gaseous BMe2(Me-amd)⁺, doublet, cation of: (N,N'-dimethylacetamidinato)dimethylborane by ωB97X-D3(BJ) => stockholder (Hirshfeld) charge on B 0.15 e, Hirshfeld group charge of each methyl ligand -0.05 e, Hirshfeld group charge of the N,N'-dimethylacetamidinate 0.94 e, Hirshfeld spin density on B 0.02, Hirshfeld spin population on each methyl ligand 0.01, Hirshfeld spin population on the N,N'-dimethylacetamidinato ligand 0.97